Computed values

Crystal & Space group & System & Method & Remark & Result \\
\hline
Ni3Si & Pm-3m & Co migration by the vacancy mechanism, on Ni's site, paired with a vacancy of Ni & r2SCAN & - & Bader charge of Co in the lowest-energy configuration -0.07 e; m_Co, lowest-energy state 1.15 μB; relaxation volume in the lowest-energy state -3.0 Å^3; d$_{min}$(Co-Si) in the lowest-energy configuration 2.43 Å; d$_{min}$(Co-Ni) in the lowest-energy configuration 2.45 Å \\
monoclinic ZrO2 & P21/c & interstitial C, net spin 1 μB at charge -1 and 0 μB at charge -2, in a metastable form at charge -2 & r2SCAN + one-dimensional multiphonon theory with HSE06 coupling & one charge is never the lowest (negative U); the host also self-traps holes; other routes probably dominate; such values missed their lab check badly, and real capture can be far faster & direct multiphonon-emission cross section for valence-band hole capture at 300 K, q = -2 2.1e-20 cm² \\
diamond-cubic Ge & - & C substitutional paired with a Si substitutional, at the measured lattice, charge 0, C3v symmetry, local vibrational mode: the highest of 4, mainly a stretch of Si-C & r2SCAN & - & proportion of the vibrational mode's kinetic energy localised on the carbon of the defect 0.84; proportion of the vibrational mode's kinetic energy localised on the silicon of the defect 0.15; vibration angle of the defect's C atom from a ⟨111⟩ direction 0 deg \\
the reaction IrCl(CO)3* → Ir(CO)3* + Cl* on Al/Ir-terminated IrAl(110) precovered with 7.8 H per nm² & - & 1.02 nm² cell & r2SCAN+rVV10//rev-vdW-DF2 & the same calculation in rev-vdW-DF2 missed its lab check on clean surfaces' barriers; a bond is so stretched that an adsorbate may be little more than its pieces; an adsorbed state may be short-lived & forward activation barrier from the adsorbed reactant 0.29 eV \\
reaction MoO(PhMe)* → MoO* + PhMe* on Mo(110) & - & - & harmonic transition-state theory on RPBE//rev-vdW-DF2 & an adsorbate's ring lies on the surface, and has nearly left its metal; the saddle has no imaginary mode on a rigid slab & log10(k$_f$/s⁻¹) at 200 °C 4.0; log10(k$_f$/s⁻¹) at 300 °C 5.6; log10(k$_f$/s⁻¹) at 400 °C 6.7 \\
HfSiO$_4$ & I4$_1$/amd & Fe atom occupying a Hf lattice site, most stable geometry for each charge state & HSE06 & the spin is unsure; the supercell may bias an open shell's anisotropy; not checked against measurements & change in defect formation energy at -1.5% volumetric strain under hydrostatic deformation, charge state 0 -52 meV; change in defect formation energy at +1.5% volumetric strain under hydrostatic deformation, charge state 0 38 meV; change in defect formation energy at -2% biaxial strain in the (001) plane for charge state 0 -245 meV; change in defect formation energy at +2% biaxial strain in the (001) plane for charge state 0 112 meV; change in defect formation energy at -1% strain under uniaxial stress along [100] for charge state 0, most favorable orientation -63 meV; change in defect formation energy at +1% strain under uniaxial stress along [100] for charge state 0, most favorable orientation 23 meV \\
a-Ga-Zn-O (cation ratio Ga:Zn = 2:1) & - & Ga atom (bonded to 5 O; 2.54 Å from the defect) at interstitial H (charge -1; as a hydroxyl; nearest metals Zn at 2.2 Å, Zn at 2.5 Å, Ga at 2.5 Å, Ga at 2.7 Å and Ga at 2.7 Å) & HSE06 on r2SCAN geometries & such values missed their lab check; a learned potential made the glass; the structure isn't a minimum in HSE06; metals trap two of the electrons; includes a lasting rearrangement of the glass & gallium-71 quadrupolar coupling C_Q 14.1 MHz \\
α-GaN & - & Li atom occupying a Ga lattice site paired with interstitial H, charge +1, spin 1, about Cs symmetry, nucleus: N with 4 Ga at 1.94 to 1.96 Å, 3.0 Å from the atom with the most spin, mean of 2 alike & PBEsol on HSE06 geometries & - & a$_{iso}$(¹⁴N) 1.05 MHz; ¹⁴N anisotropic hyperfine constant b (A∥ = a + 2b) 1.49 MHz; quadrupolar coupling constant C$_Q$ for nitrogen-14 0.22 MHz; atomic spin population (Voronoi partitioning) 0.062 electrons \\
adsorbate-free β-phase Ga$_2$O$_3$(010) & - & ordered monolayer of the carboxylic acid C9H18O2 (R-COOH → RCOO* + H*, R = octyl, H* on a surface anion), Γ = 2.91 molecules nm⁻², 2/cell & BEEF-vdW on rev-vdW-DF2 geometries & this kind of calculation missed its lab check; such changes were mostly too negative & change in work function after coating, taken as the vacuum-level step with band bending neglected -1.48 eV \\
GaAs & F$\bar{4}$3m & Ga_As antisite at the Ga core of the Lomer edge dislocation, Burgers vector 1/2⟨110⟩, line along ⟨110⟩, glide plane (001), core structure: 5/7 ring, one defect per 16.0 Å of line & HSE06 on r2SCAN geometries & not checked against measurements; the crystal between the cell's cores is strongly sheared & charge transition level ε(-1/-2) in the bulk, relative to the VBM 0.73 eV \\
homogeneous gas-phase protolytic reaction between CrO$_2$Cl$_2$ and CH$_3$OH producing CrO$_2$(CH$_3$O)Cl and HCl & - & - & ωB97M-V//ωB97X-D3(BJ) & this method missed its lab check on transition metals' reaction enthalpies & ΔH$_{rxn}$ at 298 K -8.1 kJ mol⁻¹; Δ$_r$G(100 °C, 1 bar) -4.4 kJ mol⁻¹; Δ$_r$G(200 °C, 1 bar) -3.0 kJ mol⁻¹; Δ$_r$G(300 °C, 1 bar) -1.8 kJ mol⁻¹; Δ$_r$G(400 °C, 1 bar) -0.5 kJ mol⁻¹ \\
w-AlN & - & Zn atom occupying an Al lattice site paired with a Zn atom occupying an Al lattice site, charge -1, spin 1/2, about Cs symmetry, nucleus: Zn with 4 N at 1.97 to 2.10 Å, part of the defect, 2.1 Å from the atom with the most spin & r2SCAN on HSE06 geometries & the isotropic part lacks core polarization & isotropic hyperfine coupling constant of ⁶⁷Zn -36.3 MHz; Zn-67 anisotropic HFCC A$_{dip}$ (A∥ = A$_{iso}$ + 2A_dip) 7.46 MHz \\
reaction Ru(CH2CHCHCH2)(PhEt)* + O* → Ru(cyclo[C(CHCH3)CHCHCHCHCH])(CH2CHCHCH2)* + OH* on Ru(0001) precovered with 5.0 O per nm² & - & 1.59 nm² cell, PhEt: ethylbenzene & harmonic transition-state theory on optB88-vdW//rev-vdW-DF2 & the same calculation in rev-vdW-DF2 missed its lab check on clean surfaces' barriers; a pose with a barely broken bond is lower; an adsorbed state may be short-lived; may be too fast, as any rise to the separated fragments isn't counted & log10 of the forward rate coefficient in s⁻¹ per surface site at 200 °C, for unit coverages of the reactants 2.8; log10 of the forward rate coefficient in s⁻¹ per surface site at 300 °C, for unit coverages of the reactants 4.6; log10 of the forward rate coefficient in s⁻¹ per surface site at 400 °C, for unit coverages of the reactants 5.8 \\
oxidative attack of H$_2$SO$_5$ on the Si–Ge bond of the SiH(OH)$_2$–GeH$_3$ cluster model of SiGe in water & - & multi-step oxidation pathway, 3 extra explicit waters, 1 mol L⁻¹ pre-associated etchant & r2SCAN-D4/SMD//B3LYP-D4 & this method missed its lab check & Gibbs free energy of the reactant complex relative to the separated reactants at 25 °C 10.7 kJ mol⁻¹; relative Gibbs free energy of TS1 (Si-O bond forming and 2 H transfers, 25 °C, separated reactants set to zero) 47.8 kJ mol⁻¹; Gibbs free energy of the first intermediate (adduct) relative to the separated reactants at 25 °C 37.9 kJ mol⁻¹; G$_{rel}$ of intermediate 2 (adduct, 25 °C, reference: reactants at infinite separation) 34.4 kJ mol⁻¹; Gibbs energy of the third transition state relative to the separated reactants (Ge-O forming, Si-Ge breaking, O-O breaking and H transfer, 25 °C) 33.5 kJ mol⁻¹; Gibbs free energy of the product complex relative to the separated reactants at 25 °C -461.9 kJ mol⁻¹ \\
pristine (001) facet of m-HfO$_2$ & - & surface Hf atom (bonded to 6 O; 0.9 Å below the adsorbate-free surface's top heavy atom) beside reacted SiF4 (split into F3Si (on Hf and O) and F (on Hf)), areal coverage of 0.95 per square nanometer & r2SCAN+rVV10 & the surface is metastable, as it has a lower form; other products may be lower & shortest Hf–O bond length 2.02 Å; maximum bond distance r$_{max}$(Hf–O) 2.35 Å \\
rock salt Al0.67Sc0.33N with Ti on 8.33% of the cation sites and C on 8.33% of the anion sites & - & stress-free, one quasi-random Al28Sc16Ti4C4N44 cell & LDA & the same calculation in r2SCAN+rVV10 missed its lab check; sensitive to the k-mesh or electronic state & energy above the wurtzite phase -33.4 meV per formula unit \\
deprotonation of aqueous [Co(CH$_2$N$_5$)$_2$(H$_2$O)$_4$] to give [Co(CH$_2$N$_5$)$_2$(OH)(H$_2$O)]⁻, 2 H$_2$O and H⁺ & - & ligand, in any protonation state: 5-aminotetrazolate & r2SCAN-D4/SMD//B3LYP-D4 with 12 explicit outer waters & the same calculation in ωB97M-V/SMD missed its lab check; the method's mean absolute error on like measurements is 2.6 log units & pK_a at 25 °C 6.8 \\
sapphire (Al$_2$O$_3$) & - & interstitial Pt, charge -1, spin 1/2, about C1 symmetry, nucleus: Al with 4 O at 1.77 to 2.00 Å, 2.29 Å from the atom with the most spin & r2SCAN on HSE06 geometries & this charge is never the stable one; the isotropic part lacks core polarization & isotropic ²⁷Al HFCC 114 MHz; axial part b of the aluminum-27 hyperfine interaction (A∥ = A$_{iso}$ + 2b) 5.75 MHz \\
α-quartz SiO2 & P3221 & N on O's site next to interstitial Li, charge +1, spin 1/2, about C1 symmetry, nucleus: Si with 3 O at 1.60 to 1.61 Å and 1 N at 1.73 Å, 1.73 Å from the atom with the most spin & r2SCAN on HSE06 geometries & - & atomic spin population (Voronoi partitioning) -0.001 electrons \\
TiB2 & P6/mmm & (0001) surface, AlB2-type structure, 16.1 Å slab, relaxed in the 1×1 cell, cut between atomic planes 1.61 Å apart, with Ti outermost on one side and B on the other, on the side cut with Ti outermost, for the B atom 1.52 Å below the outermost atom & r2SCAN & r2SCAN probably overstates the clean faces' magnetism & out-of-plane displacement Δz from the bulk site (positive outward) 0.02 Å; lateral atomic relaxation from the bulk-truncated position 0.00 Å; partial charge from Bader analysis -0.87 e; minimum B-B distance 1.746 Å; atomic moment μ$_{at}$ 0.01 μB \\
RuAl & Pm$\bar{3}$m & interstitial Br, P_Br$_2$ = 1 bar, solid solution only, compounds not considered & r2SCAN & not checked against measurements; the small cell strains the interstitial, raising its energy & log10 of the bromine solubility (atoms per host atom) at 100 °C -99.2; log10 of the bromine solubility (atoms per host atom) at 400 °C -57.3; log10 of the bromine solubility (atoms per host atom) at 800 °C -37.8 \\
amorphous In-Zn oxide (In:Zn = 5:1) & - & In atom (bonded to 6 O at 2.17 to 2.49 Å), defect-free, quenched sample 3 & LAK on r2SCAN geometries & such values missed their lab check, which had only other elements; a learned potential made the glass & C_Q(¹¹⁵In) 201 MHz \\
TiTaN$_2$ & I4$_1$/amd & neutral vacancy on the Ta sublattice, reconstructed defect, one titanium atom vacating its site to become an antisite on the tantalum sublattice, elemental reference state for the missing Ta & PBEsol on rescaled r2SCAN geometries & not checked against measurements; the real crystal is probably full of vacancies, unlike this ideal one & formation energy E$_f$ 0.6 eV \\
one C atom on free-standing graphene with a divacancy whose 4 rim atoms are replaced by N & - & - & r2SCAN+rVV10 & barely checked against measurements & adsorption energy E$_{ads}$ at the most favourable site (referenced to the free atom, positive means bound) 5.34 eV; energy of the deepest site relative to adsorption on the pristine sheet -4.34 eV \\
amorphous In-Ga oxide (In:Ga = 1:5) & - & In atom (bonded to 5 O; 3.42 Å from the defect) at an O vacancy (charge +2; the missing O was bonded to 3 Ga; nearest metals Ga at 2.2 Å, Ga at 2.3 Å, Ga at 2.3 Å, Ga at 3.4 Å and In at 3.4 Å) & r2SCAN & not checked against measurements; a learned potential made the glass; without the cell's charged background, about 0.2 eV higher per unit of positive charge; with the core hole its sign may differ & In 1s BE shift (initial state only) vs. mean In BE of the defect-free film 0.27 eV; In 1s binding energy shift without final-state effects, relative to the same atom in the absence of the defect 0.18 eV \\
amorphous InGaZnO$_4$ with a surface OH density of 6.9 nm⁻² & - & band of the bend of OH bonded to Ga and Hf (the higher in wavenumber of 2 such; one mode per cell) at the reacting site after the step O-H* + HfCl4 → O-HfCl3* + HCl, 1.2 nm² surface cell & rev-vdW-DF2 & not checked against measurements; one small patch, and a learned potential made the glass; the product may have lower forms & per-cell infrared absorption intensity for light polarized normal to the surface 62 km/mol \\
MgO & Fm$\bar{3}$m & Re atom occupying a Mg lattice site, charge +2, spin 3/2, about Oh symmetry, nucleus: Re with 6 O at 2.04 Å, part of the defect and with the most spin & DD-PBE0 on HSE06 geometries & - & atomic spin population (Voronoi partitioning) 2.284 electrons \\
substrate-free HfO$_2$ film with a thickness of 6 cation layers, cut parallel to the (100) plane of the polar Pca21 crystal & - & clean 1×2 slab, polar direction c, 1 V_O and 2 substitutional Lu on Hf sites per 51 Å² cell, dopants in cation layer 1 (surface) & r2SCAN on r2SCAN+rVV10 geometries & not checked against measurements; the doped film is only metastable & solution energy of lutetium for host + bixbyite Lu$_2$O$_3$ → Lu-doped host + monoclinic HfO$_2$ 0.229 eV per Lu; Δ(E$_{vac}$,near − E$_{vac}$,far) on doping (faces near to and far from the dopants) -0.71 eV \\
clean, 2×1-reconstructed (001) face of silicon & - & band of the Ge-Si stretch of SiH2 bonded to Cl and Ge (mixed with the motion of the slab's own bonds; one mode per cell) at the reacting site after the step SiH3Cl(g) → SiH2Cl* + H* (at the two atoms of one dimer (bare Si and bare Ge)), 2.4 nm² surface cell & rev-vdW-DF2 & the product may have lower forms & harmonic vibrational wavenumber ν̃ 343 cm⁻¹ \\
N at the Σ11 (113)[1-10] symmetric tilt grain boundary in fcc Au & - & most stable site, one solute atom per 0.71 nm² & r2SCAN & - & nearest Au neighbour distance from the N solute 2.11 Å; Bader charge on the N solute atom -0.81 e; site volume of the N solute from Voronoi tessellation 12.7 Å^3 \\
amorphous In2O3 & - & In atom (bonded to 5 O; 2.96 Å from the defect) at interstitial H (charge +1; as a hydroxyl; nearest metals In at 2.5 Å, In at 2.6 Å, In at 2.6 Å, In at 3.0 Å and In at 3.4 Å) & LAK on r2SCAN geometries & such values missed their lab check, which had only other elements; a learned potential made the glass & C_Q(¹¹⁵In) -178 MHz \\
cubic Sc$_2$O$_3$ & Ia$\bar{3}$ & N atom occupying an O lattice site paired with a vacancy on the Sc sublattice, charge +2, on the Sc site with 6 O at 2.08 to 2.16 Å, atom: O with 1 N at 1.27 Å and 3 Sc at 2.33 to 2.53 Å, 1.3 Å from the defect & r2SCAN & - & O Bader charge q (ground state) -0.75 e; Δq$_{Bader}$(O) relative to the pristine bulk 0.63 e \\